Computed values

With LDA (VWN), we obtain for rock-salt SnSb a density of states within about 0.2 eV of the Fermi level of 0.451 states/eV per atom and a mean Fermi velocity of 13.49 10⁵ m/s.